Computed values

Task: estimate the r2SCANh result for Ag1 Lu1 S2 (I4_1md).
Answer: calculated least direct gap 3.26 eV, density 6.83 g/cm³ and energy above competing phases 20 meV/atom

Task: estimate the r2SCAN result for lithium metaborate (Pna2_1).
Answer: density 2.21 g/cm³, energy above competing phases 21 meV/atom and cohesive energy 5.90 eV/atom
Experimentally, LiBO2 (P21/c) has a density of 2.18 g/cm³.